First-principles data

According to GGA-PBEsol, the band of the C-C stretch of CH3 bonded to C (mixed with the skeletal bend at C bonded to three C and Hf; 2 modes per cell) at the reacting site after the step Si-H* + Hf(MeCp)2Me(OMe) → Si-Hf(MeCp)2(OMe)* + CH4 on Si(100)-(2×1)-H phase with all dimers doubly occupied as H–Si–Si–H (1.2 nm² supercell) (remark: the product may have lower forms) has a bond length averaged over the stretching bonds of 1.491 angstrom. At the GGA-PBEsol level, the band of the N-H stretch of NH bonded to Hf and Si (one mode per cell) at the reacting site after the step N-H* + HfCl4 → N-HfCl3* + HCl on a-Si3N4 with 4.3 NH2 sites/nm² and 4.3 NH sites/nm² (1.2 nm² supercell) (remark: one small patch, and a learned potential made the glass; the product may have lower forms) shows a bond length averaged over the stretching bonds of 1.023 angstrom. According to r²SCAN+rVV10, the band of the C-H stretch of CH bonded to two C, Ir and Pt (mixed with the symmetric C-H stretch of CH3 bonded to Pt; one mode per cell) at the reacting site after the step Pt(MeCp)Me3 → C9H15Pt* + H* (Pt(MeCp)Me3 dissociates at a C-H bond of the ring's methyl) on Ir(111) with fcc-site O at one-quarter-monolayer coverage in a (2×2) arrangement (1.0 nm² supercell) (remark: the product may have lower forms) has a bond length averaged over the stretching bonds of 1.098 angstrom, a longitudinal Cartesian force constant between the bonded atoms of 28.6 eV/Å² and a contribution of the assigned motion to the band of 67 %. According to rev-vdW-DF2, the band of the O-H stretch of hydrogen-bonded OH bonded to Si (the 2nd highest in wavenumber of 3 such; one mode per cell) at the reacting site after the step O-H* + SiMe3(NC4H8) → O-SiMe2(NC4H8)* + CH4 on amorphous SiO2 with 4.1 OH/nm² (1.5 nm² supercell) (remark: one small patch, and a learned potential made the glass; the product may have lower forms) has a bond length averaged over the stretching bonds of 0.997 angstrom. At the rev-vdW-DF2 level, the band of the Mo-O stretch of OH bonded to three Mo (one mode per cell) at the reacting site after the step H2O → OH* + H* (H2O dissociates at a bond to H) on O/Mo(110) (2×1), 0.5 ML in threefold hollow sites (1.1 nm² supercell) (remark: the product may have lower forms) shows a bond length averaged over the stretching bonds of 2.199 angstrom. According to GGA-PBEsol, the band of the antisymmetric Ti-N stretch of N bonded to Mo and five Ti (mixed with the N-Mo stretch of Mo bonded to Cl, N and two O; the higher in wavenumber of 2 such; one mode per cell) at the reacting site after the step MoO2Cl2 → MoO2Cl* + Cl* on TiN(100), clean surface (1.2 nm² supercell) (remark: the product may have lower forms) has a bond length averaged over the stretching bonds of 2.097 angstrom. At the GGA-PBEsol level, the band of the Hf-O stretch of O bonded to Hf and Mo (the lower in wavenumber of 2 such; one mode per cell) at the reacting site after the step O-H* + MoO2Cl2 → O-MoO2Cl* + HCl on amorphous HfO2 with 6.7 OH/nm² (1.2 nm² supercell) (remark: one small patch, and a learned potential made the glass; the product may have lower forms) shows a bond length averaged over the stretching bonds of 2.143 angstrom. According to r²SCAN+rVV10, the band of the antisymmetric Si-O stretch of O bonded to C and Si (mixed with the O-C stretch of CH2 bonded to C and O; skeletal bend at Si bonded to four O; one mode per cell) at the reacting site after the step O-H* + Si(OEt)4 → O-Si(OEt)3* + EtOH on amorphous InGaZnO4 with 6.9 OH per nm² (1.2 nm² cell) (remark: one small patch, and a learned potential made the glass; the product may have lower forms) has a bond length averaged over the stretching bonds of 1.643 angstrom, a longitudinal Cartesian force constant between the bonded atoms of 23.0 eV/Å² and a contribution of the assigned motion to the band of 41 %. At the r²SCAN+rVV10 level, the band of the symmetric Ru-F stretch of F bonded to three Ru (2 modes per cell) at the reacting site after the step WF5* → WF4* + F* (earlier: WF6 dissociates at its bond to F) on bare Ru(0001) surface (1.0 nm² supercell) (remark: the product may have lower forms) shows a bond length averaged over the stretching bonds of 2.243 angstrom and a longitudinal Cartesian force constant between the bonded atoms of 2.2 eV/Å². At the rev-vdW-DF2 level, the band of the Zn-O stretch of OH2 bonded to Zn (mixed with the antisymmetric Zn-O stretch of OH bonded to three Zn; 4 modes per cell) on hydroxylated (10-10) facet of hexagonal wurtzite ZnO holding 3.0 H2O molecules per nm² alongside 3.0 terminal and 3.0 bridging OH groups per nm² (1.3 nm² supercell) shows a bond length averaged over the stretching bonds of 2.036 angstrom. At the GGA-PBEsol level, the band of the Mo-O stretch of O bonded to Mo and Pt (one mode per cell) at the reacting site after the step MoO2Cl2 → MoO2Cl* + Cl* on bare Pt(111) surface (1.1 nm² supercell) (remark: the product may have lower forms) shows a bond length averaged over the stretching bonds of 1.772 angstrom.